At the RPBE//rev-vdW-DF2 level, ring-C6 adsorbed on Al-terminated θ-CuAl2(001) (ring-C6: a ring of bare carbon atoms) (remark: the same calculation in rev-vdW-DF2 missed its lab check; the surface itself rearranges) shows a formation energy (reference species: CH4(g), H2(g)) of 13.15 eV. At the HISS level, an interstitial N2 in amorphous InGaZnO_x (In:Ga:Zn = 4:1:1) (at a site beside a void where it rests at charge 0 as an N2 molecule, with N bonded to no metal, and N bonded to no metal, Fermi level at the conduction band minimum, against N2 gas) (remark: a learned potential made the glass; not checked against measurements; without dispersion; one site in one model) shows a formation energy in charge state 0 of 1.70 eV. According to optB88-vdW//rev-vdW-DF2, Al(CH2CHCH2)* on Al/Co-terminated CoAl(110) (remark: the same calculation in rev-vdW-DF2 missed its lab check) has a formation energy, ΔE_form, using solid Al, CH4 gas and H2 gas as references of 1.31 eV. According to r2SCAN+rVV10//rev-vdW-DF2, CCHCHCHCCC adsorbed on the Mo(110) surface (remark: the same calculation in rev-vdW-DF2 missed its lab check) has a formation energy (reference species: CH4(g), H2(g)) of 6.67 eV. At the r²SCAN level, molecular H2 at an interstitial site in a-In-Zn-O (In:Zn atomic ratio 1:2) (mean over sites beside voids, Fermi level at the conduction band minimum, against H2 gas) (remark: a learned potential made the glass; not checked against measurements) shows a formation energy of intact H2 in charge state 0 of 0.26 eV. At the HSE06 (relaxed in HSE06) level, a-InGaZnO (In:Ga:Zn = 1:2:1) with one O atom replaced by N (at an O site originally bonded to Ga at 1.84 Å, Zn at 1.92 Å, In at 2.10 Å, Fermi level at the conduction band minimum, against ½N2 and ½O2) (remark: a learned potential made the glass; not checked against measurements, and a related check on crystals missed; one site in one model) shows a formation energy in charge state +1 of 6.10 eV and a formation energy in charge state 0 of 4.45 eV. According to RPBE//rev-vdW-DF2, RuO* on O-precovered Ru(0001), 7.9 O nm⁻² (1.02 nm² cell) (remark: the same calculation in rev-vdW-DF2 missed its lab check on clean surfaces) has a formation energy, ΔE_form, using solid Ru, H2O gas and H2 gas as references of 2.51 eV and a ΔE_ads relative to the clean surface (positive = weaker adsorption) of 1.31 eV. At the rev-vdW-DF2 level, Ni(iPr-dad) adsorbed on Ni/Si-terminated NiSi(111) (iPr-dad: 1,4-diisopropyl-1,4-diazabutadiene) (remark: this method missed its lab check) shows a formation energy taking Ni(s), CH4(g), NH3(g) and H2(g) as the reference states of 4.82 eV. According to r²SCAN, a-InGaZnO (In:Ga:Zn = 3:2:1) with one O atom replaced by N (at an O site originally bonded to Ga at 2.00 Å, In at 2.15 Å, In at 2.17 Å, In at 2.23 Å, Fermi level at the conduction band minimum, against ½N2 and ½O2) (remark: a learned potential made the glass; not checked against measurements, and a related check on crystals missed; a single hole may be bound too weakly; one site in one model) has a formation energy in charge state 0 of 4.99 eV. According to r²SCAN, F_i defect in amorphous In-Ga-Zn oxide, cation ratio In:Ga:Zn = 3:1:2 (at a site where it rests at charge -1 as a fluoride ion, with F bonded to Ga at 1.83 Å, In at 2.24 Å, Fermi level at the conduction band minimum, against ½F2) (remark: a learned potential made the glass; not checked against measurements; one site in one model) has a formation energy in charge state -1 of -2.97 eV. At the RPBE//rev-vdW-DF2 level, SiH2I* on Si/Ti-terminated Ti5Si3(0001) (remark: the same calculation in rev-vdW-DF2 missed its lab check; the program warned about an electronic state) shows a formation energy relative to SiH4(g), HI(g) and H2(g) of -2.31 eV. At the optB88-vdW//rev-vdW-DF2 level, Ni(cyclo[C(CHCH3)CHCHCHCH]) adsorbed on Ni-terminated δ-Ni2Si(100) (axes b < a < c) (remark: the same calculation in rev-vdW-DF2 missed its lab check) shows a formation energy, ΔE_form, using solid Ni, CH4 gas and H2 gas as references of 5.15 eV.